{"compound": "cubic BaWF6", "space_group": "Fm-3m", "method": "r2SCAN meta-GGA", "cell volume per atom [Å³/atom]": 23.6}